Calculated properties

the aqueous cleavage of the Ti-N bond of Ti(OH)3-NHTi(OH)3 (a cluster model of the oxidised surface of a nitride of Ti) by acetic acid, 3 further explicit waters, etchant at 1 mol/L, a path on which the metal first binds the new group / B3LYP-D4/C-PCM (remark: this method missed its lab check; the metal has fewer neighbors than in many solids, so may react far more easily than its film; the metal may hold too few waters; ωB97M-V's barriers on metals are below measured ones; forms with a further bridge, which can be much lower, were left out) / increase in Gibbs energy at 25 °C across the pair of points setting the barrier in ωB97M-V 6.6 kJ mol⁻¹
amorphous indium-zinc oxide (2:1 In:Zn), O atom (neighbours In at 2.10 Å (which has 5 O), In at 2.14 Å (5 O), In at 2.19 Å (5 O), In at 2.21 Å (6 O); 3.18 Å from the defect) at an O vacancy holding one H (charge +1; as H on metal; the missing O was bonded to 2 In and 2 Zn; nearest metals Zn at 1.8 Å, Zn at 2.0 Å, In at 2.1 Å, In at 3.0 Å and In at 3.7 Å) / LAK ΔSCF on r2SCAN geometries (remark: not checked against measurements; a learned potential made the glass; includes a lasting rearrangement of the glass; without the cell's charged background, about 0.2 eV higher per unit of positive charge) / ΔBE(O 1s) relative to the O mean in the defect-free film 0.73 eV
scandium replacing one titanium atom 4.6 Å below the C54 TiSi2(131) surface terminated by silicon and titanium, axis convention a < b < c / RPBE on rescaled rev-vdW-DF2 geometries (remark: the same calculation in rev-vdW-DF2 missed its lab check on pure metals) / substitution energy of Sc for Ti relative to bulk Sc and bulk Ti 0.74 eV
wurtzite-structure CdSe (P6₃mc) with an Ga concentration of 1.1×10²¹ cm⁻³, i.e. 6.25% of the Cd replaced, periodically arranged neutral impurities, cell dimensions from r2SCAN+rVV10 for the undoped crystal, no spin-orbit interaction / LAK on r2SCAN geometries (remark: not checked against measurements) / doping-induced valence band edge shift (aligned at the host cores) -0.056 eV / Bloch character retained by the valence band edge 92 % / Ga contribution to the valence band maximum 0.2 % / CBM shift upon doping, with host-core alignment -0.287 eV / spectral weight retained by the conduction band edge 83 % / fraction of the conduction band edge state on gallium 14 %